Calculated properties

When a (1 1 0) slab of zinc-blende gallium mononitride in F-43m, No. 216 (15.9 Å film) is calculated with Tersoff (force field), the surface energy per unit area is 2.04 J m⁻².